Computed values

formula & symmetry & system & functional & ionization potential [eV] \\
\hline
Ca2PbBr6 & P-31m & (10-10) surface, 12.6 Å film & DFT (r2SCAN) & 6.71 \\
LaInOSe2 & Aem2 & (110) surface, 10.6 Å film & DFT (PBEsol) & 5.34 \\
barium thioaluminate (BaAl$_{2}$S$_{4}$) & P4/nbm & (100) face, 3.8 Å thick film & rev-vdW-DF2 & 5.94 \\
Ca1 Rb1 Sb1 & - & (100)-oriented film, with a thickness of about 11 Å & DFT (PBEsol) & 3.33 \\
Ba1 Pd1 S2 & Cmcm & (110) face, 5.7 Å thick film & mTASK & 2.97 \\
nickel metavanadate (NiV$_{2}$O$_{6}$) & C2/c & (001) face, 8.0 Å thick film & r2SCAN+rVV10 & 7.96 \\
Na2 O6 Te1 Ti1 & R$\bar{3}$ & (11$\bar{2}$0) face, 8.1 Å thick film & r2SCAN+D3(BJ)-ATM & 7.07 \\
Hg1 S2 Zn1 & Pmc2$_{1}$ & (010) face, 6.9 Å thick film & hybrid DFT (HSE06) & 6.31 \\